Q: What does strained cells' levels (r²SCAN, without spin-orbit coupling) give for zinc-blende MgTe (temperature: 600, bands: hse06, carriers: electrons, doping: 19)?
A: The electron DP constant is 3.4 eV.

Q: What does strained cells' levels (r²SCAN, without spin-orbit coupling) give for SrCaO$_4$ (C2)?
A: The electron DP constant is 1.1 eV.

Q: What does strained cells' levels (r²SCAN, without spin-orbit coupling) give for ZnTe (temperature: 900, bands: hse06, carriers: electrons, doping: 19)?
A: The electron DP constant is 7.5 eV.

Task: estimate the strained cells' levels (r²SCAN, without spin-orbit coupling) result for Ag2In2SeS3 (C2).
Answer: electron DP constant 4.2 eV